Simulation summary

HSE run on tetragonal SrMnRhP₂ in I4̄m2, tetragonal finished: N(E) within ~0.2 eV of EF = 0.326 states/eV per atom
HSE run on Sr2Zn3Al5 in P-4m2 finished: calculated band gap Eg = 0.00 eV
PET-MAD-S 1.6 (machine-learned potential) run on tetragonal W₃NbGeSi₇ in P4mm, tetragonal finished: polycrystalline shear modulus in the Voigt-Reuss-Hill approximation = 161.1 GPa, aggregate Young's modulus Y (VRH) = 375.7 GPa, elastic constant C11 = 331.7 GPa, elastic constant C12 = 108.0 GPa, elastic constant C13 = 93.44 GPa, elastic constant C33 = 447.2 GPa
HSE run on CsMgBeI5 in P1 (remark: without LO-TO splitting) finished: highest phonon wavenumber at q = 0 (without LO–TO splitting) = 485 1/cm
PET-OMAD-S (machine-learned potential) run on monoclinic CaTlInBr₃Cl in Cm, monoclinic finished: polycrystalline shear modulus in the Voigt-Reuss-Hill approximation = 6.41 GPa, aggregate Young's modulus Y (VRH) = 16.09 GPa, highest zone-center phonon frequency of the computed cell = 231.1 1/cm, ΔE_mix vs. Cm CaTlInBr₄ and Cm CaTlInCl₄ = 6.098 meV per atom, Voigt-Reuss-Hill Poisson ratio ν_VRH = 0.255, polycrystalline longitudinal sound velocity = 2.058 km s⁻¹
TM run on cubic Ca₄Sc₆O₁₃ in I4̄3m, cubic finished: heat of formation = -3.13 eV/atom
r2SCAN+D3(BJ)-ATM run on monoclinic RbGaBr₃ in C2/m, monoclinic finished: electron effective mass m* = 0.71 mₑ
rev-vdW-DF2 run on orthorhombic LuMoN₃ in Cmcm, orthorhombic finished: calculated band gap Eg = 0.59 eV